Computed values

Sn_Si defect near the polar-face SiO2/4H-SiC interface, 1.2 Å into the amorphous SiO2 from interface 2, the C face, (000-1), of 4H-SiC against SiO2, at a site bonded to 1 C + 3 O | TASK (remark: one site in one model; includes a wider rearrangement of the stack; its depth differs with its charge; the same calculation in HSE06 missed its lab check) | Fermi level above the 4H-SiC VBM at which charge states 0 and -1 have equal formation energy: 1.86 eV | Fermi level above the 4H-SiC VBM at which charge states -1 and -2 have equal formation energy: 2.43 eV